When the (001) surface of CoPt2 (I41/amd) (17.2 Å film) is calculated with hybrid DFT (HSE06) (remark: doubtful: it includes the strain energy of another functional's geometry), the surface energy is 2.12 J/m2.
When a (11-20)-oriented surface of GaPt2Mg (P6_3/mmc, no. 194) (thickness t = 10.6 Å) is calculated with DFT (PBEsol) (remark: doubtful), the density of states within about 0.2 eV of the Fermi level is 0.450 states/eV per atom.